DFT results

At the PBE level, Cr2Ni21B6 [Fm-3m, #225] shows an enthalpy of formation of -0.21 eV atom⁻¹. At the r2SCAN level, RbGaHf2O6 [P4/mmm, #123] (+4.5% biaxial strain in (110), no Poisson relaxation) (remark: doubtful) shows a hole effective mass (harmonic mean over directions) of 2.018 m0.